Ru segregated to the coincidence interface between Cu(111) and C-terminated 3C-SiC($\bar{1}$$\bar{1}$$\bar{1}$) (one solute atom per 0.72 nm², matched at 13:9 surface cells, rotated by 13.9°, SiC strained by -1.4% and -1.4%) was studied in r²SCAN (remark: not checked against measurements; an idealized interface, with no sites tried inside the SiC), where its free-surface segregation energy of a solute from a substitutional site in bulk Cu to the Cu fracture surface (negative if bound) equals 0.12 eV.
Within r²SCAN, Au segregant at the coincidence interface between Cu(111) and β-Si$_3$N$_4$(0001) (one solute atom per 0.50 nm², matched at 9:1 surface cells, rotated by 0°, Si3N4 strained by -0.3% and -0.3%) (remark: not checked against measurements; an idealized interface, with no sites tried inside the Si3N4; may not be fully relaxed; the conductor would break within itself first; the fracture surfaces are metastable) is found to have a free-surface segregation energy of a solute from a substitutional site in bulk Cu to the Cu fracture surface (negative if bound) of -0.79 eV.